Simulation summary

Compound	Symmetry	System	Method	Remark	Result
tetragonal F5 Pb2 Rb1	I4/mmm	-	rev-vdW-DF2	-	density 6.625 g/cm3; mean nearest-neighbour distance 2.426 angstrom; unit cell dimension a 4.686 angstrom; mean bond length between the Rb site and its 12 nearest neighbours 3.082 angstrom
orthorhombic Al1 Mn1 Pt2	Cmmm	+2% biaxial strain in the (010) plane	HSE06	not the ground state	magnetic moment 1.16 μB/atom
orthorhombic La1 Zn4	Cmcm	+1.8% shear strain between [001] and [100]	r2SCAN	-	mean nearest-neighbour distance 2.653 angstrom; shortest Zn–neighbor distance in the first coordination shell 2.481 angstrom; largest Zn–ligand distance in the first coordination shell 3.018 angstrom
tetragonal Ge1 Os2 P1 Y1	I4mm	-	r2SCAN+rVV10	-	density of states within about 0.2 eV of the Fermi energy 0.345 states/eV per atom
Sc10FeRu	P-1	-	HSE06	-	calculated band gap 0.00 eV
rhombohedral N1 Ti2 Tl1	R3m	-	RPA@PBEsol	doubtful: it includes the strain energy of another functional's geometry	ΔH_f -0.95 eV/atom
PuZn2	P6/mmm	-	rev-vdW-DF2	-	density of states within about 0.2 eV of the Fermi energy 1.674 states/eV per atom; mean Fermi velocity ⟨v_F⟩ 1.509 10⁵ m/s; spin polarization P close to the Fermi level 69.72 %; largest single-site spin moment (m_max) 5.276 μ_B
trigonal In4 Sn1 Te7	P-3m1	-	vdW-DF2	-	density of states within about 0.4 eV of the Fermi energy 0.502 states/eV per atom